{"formula": "C4H5NO4Te", "sg": "P-1", "xc": "rVV10", "mean atomic volume [Å^3/atom]": 10.9}
{"formula": "CoNi4Al5", "sg": "P3m1", "case": "-2.4% biaxial strain in the (0001) plane", "xc": "EAM (force field)", "remark": "doubtful: it relaxed to a cell whose proportions differ from the given one's by over 8%", "mean atomic volume [Å^3/atom]": 13.2}
{"formula": "Mg2SnZnO4", "sg": "P2/m", "case": "at 4 GPa", "xc": "SCAN", "mean atomic volume [Å^3/atom]": 11.0}
{"formula": "Sc3Y2Al2N7", "sg": "R3m", "xc": "PBEsol", "mean atomic volume [Å^3/atom]": 11.2}
{"formula": "V6SnGe", "sg": "Pm-3", "xc": "HSE06", "mean atomic volume [Å^3/atom]": 14.0}
{"formula": "LiLa2AuO2Te2", "sg": "P-4m2", "xc": "MACE-MPA-0+D3(BJ) (machine-learned potential)", "mean atomic volume [Å^3/atom]": 20.9}
{"formula": "zirconium pentatelluride (ZrTe5)", "sg": "Cmcm", "case": "-0.75% uniaxial strain parallel to [001]", "xc": "SCAN+rVV10", "mean atomic volume [Å^3/atom]": 33.5}
{"formula": "Pd5Al", "sg": "Pmmn", "xc": "PET-OMAD-S (machine-learned potential)", "mean atomic volume [Å^3/atom]": 14.3}